## HgSn₃SbP in P2₁/m, H interstitial (Hᵢ)
r2SCAN+rVV10 results
H binding energy (one added atom): -0.52 eV
relaxation volume of one H interstitial: 5.6 Å³
change in total cell magnetisation on addition of one hydrogen atom: 0.00 Bohr magnetons

## RuCuGa₂(110) surface in Fm3̄m
the study of adsorption in HSE06 (starting from r2SCAN's structures) results
ΔE_H* (HSE06): -0.43 eV
ΔE_N* (HSE06): 1.34 eV
HSE06 adsorption energy of H relative to that of N: -1.772 eV

## BaBi₂ in P2₁/m
r2SCAN+rVV10 results
rigidity modulus: 18 GPa
Young's modulus: 46 GPa

## CuSn₂As₃(110) surface in Cc
DFT-r2SCAN results
E_surf: 0.65 J m⁻²